the gas-phase dissociation GeH2MeCl⁺ → GeH2Me + Cl⁺ was studied in ωB97M-V//ωB97X-D3(BJ) (remark: not checked against measurements), where its energy change on dissociation at 0 K equals 7.04 eV.
Within harmonic transition-state theory on rev-vdW-DF2, the reaction cyclo[CCCHCHCHCH]* → CCHCHCHCHC* on Ru(10-15) (remark: this method missed its lab check on barriers) is found to have a log10 k<sub>fwd</sub> (s⁻¹) at 200 °C of 7.7, a log10 k<sub>fwd</sub> (s⁻¹) at 300 °C of 8.7, a log10 k<sub>fwd</sub> (s⁻¹) at 400 °C of 9.5 and a log10 of the reverse rate constant in s⁻¹ at 300 °C of 2.1.
Within r²SCAN-D4//ωB97X-D3(BJ), the gas-phase ion-pair dissociation e⁻ + MoH<sub>2</sub>Cl<sub>4</sub> → MoH<sub>2</sub>Cl<sub>3</sub>⁺ (rearranged) + Cl⁻ + e⁻ (remark: not checked against measurements; the neutral has a lower form) is found to have a 0 K thermochemical threshold energy of 6.91 eV.
the CsCl-type RhAl(110) / one sheet of graphene / CsCl-type RhAl(110) junction (listed from the bottom up, matched at 5:12:5 surface cells, strained by up to 0.6%, each crystal's close-packed rows turned from the last one's by 5° then 5°, taking the sheet's zigzag rows) was studied in rev-vdW-DF2 (remark: the same calculation in r2SCAN missed its lab check; an idealized interface), where its work of adhesion (between the graphene and the upper RhAl) equals 0.38 J/m².
wurtzite GaN with Gd on 16.7% of the cation sites ((0001) film at +1% biaxial strain, one quasi-random Ga40Gd8N48 cell) was studied in r2SCAN meta-GGA (remark: not checked against measurements), where its stiffened longitudinal acoustic velocity along c equals 6.67 km s⁻¹.
Within DFT (PBEsol), randomly placed N vacancies in Mo2N (I41/amd) (12.0 per 100 lattice sites, or 36% of the N sites) (remark: the perfect host distorts too; even the perfect host changes shape in PBEsol, so it may not keep this structure; a cell changed shape, which a film might not allow) is found to have a closest N···N contact of 2.74 Å, a minimum N–Mo nearest-neighbor distance of 2.03 Å and a closest Mo···Mo contact of 2.60 Å.
Within DFT (PBEsol), In- and Nb-codoped o-ZrO<sub>2</sub> (Pca2₁), In at 12.5% and Nb at 12.5% of the cation sublattice (no applied stress, one quasirandom Zr<sub>24</sub>In<sub>4</sub>Nb<sub>4</sub>O<sub>64</sub> supercell, single-domain homogeneous reversal by way of the T phase (P4_2/nmc)) (remark: not checked against measurements) is found to have a ferroelectric switching barrier of 35.8 meV per formula unit, a ΔE between final and initial polarization states, E<sub>final</sub> − E<sub>initial</sub>, with dopants kept on their original sites of 0.3 meV per formula unit and a P<sub>sp</sub> (half the switching charge along c) of 53.2 μC/cm².
a Pca2_1 Hf<sub>0.5</sub>Zr<sub>0.5</sub>O<sub>2</sub> (001) slab in vacuum (6 cation layers) (polar along c, alternating Hf/Zr cation planes, 26 Å² surface cell with 1 O per face exchanged for 2 Cl each, faces named after the polarization direction as cut) was studied in r²SCAN+rVV10 (remark: not checked against measurements), where its polymorph energy of the bulk from which the slab was cut, measured from the monoclinic (P21/c) bulk equals 39.3 meV per cation.
SiHCl2 adsorbed on Si-terminated tetragonal MoSi2(112) precovered with 12.1 O per nm² (1.24 nm² cell) was studied in rev-vdW-DF2 (remark: the surface itself rearranges; the layer has a lower arrangement that the search missed; may include a further rebuilding of the surface), where its nearest-neighbour distance from adsorbate Si to surface Si equals 2.42 Å, its nearest-neighbour Cl_ads–Si_surf distance equals 2.48 Å, its d<sub>max</sub>(Cl-Si) within the adsorbate equals 2.21 Å and its silicon–hydrogen bond length in the adsorbate equals 1.48 Å.
β-Ga<sub>2</sub>O<sub>3</sub> (space group C2/m) doped with 1.6×10²¹ cm⁻³ Sn (4.17% substitution on the Ga sublattice) (periodic supercell, dopant charge state q = 0, site next to 6 O, undoped r2SCAN cell parameters, site point group m, SOC not included) was studied in LAK on r²SCAN geometries (remark: the same calculation in HSE06 missed its lab check), where its computed doping-induced band gap change between the host-like band edges equals -0.071 eV.
an isolated pair of neutral Al and W atoms (lowest electronic state found, relative to the separate atoms) was studied in scalar-relativistic LDA (remark: not checked against measurements; lacks spin-orbit coupling, which matters here), where its E<sub>int</sub> at R = 1.5 Å equals 11.59 eV, its E<sub>int</sub> at R = 1.6 Å equals 7.035 eV, its E<sub>int</sub> at R = 1.8 Å equals 1.790 eV, its E<sub>int</sub> at R = 2 Å equals -0.855 eV, its E<sub>int</sub> at R = 2.2 Å equals -2.075 eV and its E<sub>int</sub> at R = 2.4 Å equals -2.773 eV.
the reaction Al(hfac)I2* → Al(hfac)I* + I* on Al-terminated θ-CuAl2(001) (hfac: hexafluoroacetylacetonate) was studied in RPBE//rev-vdW-DF2 (remark: an earlier saddle may be higher; the top lies below the separated reactants or products), where its transition-state energy referenced to the vapour-phase reactant equals -1.14 eV.
Within ωB97M-V/SMD//B3LYP-D4 with no outer waters, aqueous-phase [Sn(H<sub>2</sub>PO<sub>4</sub>)(OH)<sub>3</sub>(H<sub>2</sub>O)<sub>2</sub>] (octahedral, singlet, ligand bound by 1 phosphoryl O, protonated at phosphoryl O ×2; ligand, in any protonation state: phosphate) is found to have a q<sub>IAO</sub>(Sn) of 1.98 e, a sum of IAO partial charges over the atoms of the H<sub>2</sub>PO<sub>4</sub> ligand of -0.87 e, a mean net charge per inner-sphere water molecule in the intrinsic atomic orbital basis of 0.20 e, an average IAO charge per hydroxide ligand of -0.51 e and a maximum hydrogen IAO charge of 0.449 e.
an isolated neutral Kr–Rh atom pair (unrestricted formalism, lowest electronic state obtained) was studied in scalar-relativistic r²SCAN, where its ⟨S**2⟩ at r = 1.3 Å equals 0.75, its ⟨S**2⟩ at r = 1.4 Å equals 0.75, its ⟨S**2⟩ at r = 1.5 Å equals 0.76, its ⟨S**2⟩ at r = 1.6 Å equals 0.76, its ⟨S**2⟩ at r = 1.8 Å equals 0.75 and its ⟨S**2⟩ at r = 2 Å equals 0.76.
Within DFT (PBEsol), perovskite SrSnO3 ((001) film at +2% biaxial strain, space group Pnma, pseudocubic axes a ≤ b, single domain at 0 K and fixed strain) (remark: not checked against measurements) is found to have a Tr(ε<sub>static</sub>)/3 of 18.5, a static relative permittivity along the film normal of 17.2, an ε<sub>a</sub>(0) of 19.2, a b-axis static k value of 19.2 and a static ε<sub>r</sub> along c of 17.2.
ZrO<sub>2</sub>:Sb (Pca2₁, 12.5% cation-site substitution, 3.12% of O sites vacant for charge balance) (0 GPa, one Zr<sub>28</sub>Sb<sub>4</sub>O<sub>62</sub> quasirandom supercell, spatially uniform +P to −P switching, cross-plane oxygen motion through Pbcm) was studied in DFT-LDA (remark: the same calculation in r2SCAN+rVV10 missed its lab check; real films switch at far lower fields), where its intrinsic coercive field from the maximum slope of the switching path, forward equals 13.9 MV/cm and its E<sub>c</sub>,int from the path's maximum slope, backward direction equals 12.4 MV/cm.
the solution-phase equilibrium [Zn(C<sub>2</sub>H<sub>3</sub>O<sub>2</sub>)(H<sub>2</sub>O)<sub>5</sub>]⁺ ⇄ [Zn(C<sub>2</sub>H<sub>3</sub>O<sub>2</sub>)(OH)(H<sub>2</sub>O)<sub>3</sub>] + H⁺ + H<sub>2</sub>O (solvent: water) (ligand, in any protonation state: acetate) was studied in r²SCAN-D4/SMD//B3LYP-D4 with no outer waters and a literature proton hydration energy (remark: the same calculation in ωB97M-V/SMD missed its lab check; the method's mean absolute error on like measurements is 4.0 log units), where its −log K<sub>a</sub> at 25 °C equals 9.9.
Within r2SCAN meta-GGA, an O atom (bonded to 3 Ga; 3.21 Å from the defect) at interstitial H (charge -1; as a hydroxyl; nearest metals Ga at 2.6 Å, Ga at 2.6 Å, Ga at 2.8 Å, Ga at 2.8 Å and Ga at 2.9 Å) in Ga<sub>2</sub>O<sub>3</sub> with an amorphous structure (remark: such values missed their lab check; a learned potential made the glass; metals trap two of the electrons, and in HSE06 such forms are almost never as stable as charge +1) is found to have a ¹⁷O quadrupolar coupling constant C_Q of 6.73 MHz and an electric field gradient asymmetry parameter of 0.54.
Within ωB97M-V/SMD//B3LYP-D4, the second transition state in the aqueous oxidation of the Si-H bond of SiH2(GeH3)-H (a cluster model of SiGe) by peracetic acid (3 further explicit waters, etchant at 1 mol/L, multistep oxidation; at this point: H-O forms, Si-H breaks, O-O breaks and H transfer) is found to have a Wiberg bond order (WBO) of the silicon–hydrogen bond to the leaving group of 0.65, a net atomic charge of the silicon centre from intrinsic atomic orbitals of 0.72 e and an IAO charge on the leaving H of -0.13 e.
Within HSE06 hybrid DFT, N on O's site in amorphous In-Ga oxide (In:Ga = 1:5) (at an O site originally bonded to Ga at 1.91 Å, Ga at 2.06 Å, Ga at 2.07 Å, In at 2.33 Å, Fermi level at the conduction band minimum, against ½N2 and ½O2) (remark: a learned potential made the glass; not checked against measurements, and a related check on crystals missed; one site in one model) is found to have a formation energy of the defect in the +1 charge state of 6.33 eV and a formation energy of the defect in the -1 charge state of 3.04 eV.
Within CCSD(T)//ωB97X-D3(BJ), dissociative electron ionisation of an isolated HfF<sub>3</sub>Cl molecule giving neutral HfF<sub>3</sub>, Cl⁺ and 2 outgoing electrons (remark: not checked against measurements) is found to have a 0 K thermochemical threshold energy of 18.19 eV.
an isolated neutral Be–Tl atom pair (lowest electronic state found, classical scattering, repulsive part of the potential, vs. center-of-mass energy) was studied in scalar-relativistic PBE0 (remark: not checked against measurements), where its elastic momentum-transfer cross section Q<sub>m</sub> at 100 eV equals 2.68 Å², its elastic momentum-transfer cross section Q<sub>m</sub> at 300 eV equals 1.50 Å², its elastic momentum-transfer cross section Q<sub>m</sub> at 1000 eV equals 0.685 Å² and its elastic momentum-transfer cross section Q<sub>m</sub> at 3000 eV equals 0.299 Å².
A ruthenium interstitial (Ru<sub>i</sub>) in zirconium (No. 194) was studied in r2SCAN meta-GGA (remark: not checked against measurements), where its solution energy of Ru relative to bulk Ru equals 0.72 eV.
The reaction GaH(g) → GaH* (adsorption of a growth species) on clean Al-adatom AlN(0001)-(2×2) surface (cell cross-section 1.00 nm² parallel to the surface) was studied in RPBE//r²SCAN+rVV10 (remark: not checked against measurements; includes a rearrangement of the surface), where its adsorbate binding energy E<sub>b</sub> (negative if bound) equals -2.32 eV.